Calculated properties

## Ta$_{3}$Cu (P4/mmm)
SOGGA results
remark: without LO-TO splitting
highest-frequency Γ mode without LO–TO splitting: 186 cm-1

## AuIn$_{3}$As$_{2}$Te$_{2}$ (P-4m2), pressure: 4 GPa
PBEsol+D4 results
remark: without LO-TO splitting
highest-frequency Γ mode without LO–TO splitting: 234 cm-1

## HgCdS2 (Cm), on the lattice of HgZnS2
DFT (PBEsol) results
remark: without LO-TO splitting
highest-frequency Γ mode without LO–TO splitting: 358 cm-1

## Ca$_{2}$Pd$_{2}$Li (Immm)
DFT (PBEsol) results
remark: without LO-TO splitting
highest-frequency Γ mode without LO–TO splitting: 403 cm-1

## 1T-SnSe2 (P-3m1), +4.5% shear strain between [11-20] and [1-100]
rVV10 results
remark: without LO-TO splitting
highest-frequency Γ mode without LO–TO splitting: 222 cm-1

## tI16-B$_{2}$CO, pressure: 5 GPa
DFT (PBEsol) results
remark: without LO-TO splitting
highest-frequency Γ mode without LO–TO splitting: 1228 cm-1

## Cu$_{2}$SiO$_{4}$ (I-42d), (001)-plane biaxial strain: +1.6%, cell clamped out of plane
DFT (PBEsol) results
remark: doubtful; without LO-TO splitting
highest-frequency Γ mode without LO–TO splitting: 817 cm-1

## Hf$_{2}$RhAu$_{3}$ (P4mm), -0.5% axial strain in the [110] direction
SevenNet-0 (machine-learned potential) results
remark: without LO-TO splitting
highest-frequency Γ mode without LO–TO splitting: 159 cm-1

## W$_{2}$Mo$_{2}$S$_{7}$Se (P3m1), (0001)-plane biaxial strain: +1.5%, cell clamped out of plane
r²SCAN+D3(BJ) results
remark: without LO-TO splitting
highest-frequency Γ mode without LO–TO splitting: 464 cm-1

## SrMg2Hf2O7 (I4/mmm)
DFT (PBEsol) results
remark: without LO-TO splitting
highest-frequency Γ mode without LO–TO splitting: 791 cm-1

## Li4AgCl5 (R3m), -1% uniaxial strain along [1-100]
DFT (PBEsol) results
remark: without LO-TO splitting
highest-frequency Γ mode without LO–TO splitting: 419 cm-1

## InAl$_{4}$P$_{4}$As (R3m), +2% [1-100] uniaxial strain, lateral dimensions fixed
DFT (PBEsol) results
remark: without LO-TO splitting
highest-frequency Γ mode without LO–TO splitting: 453 cm-1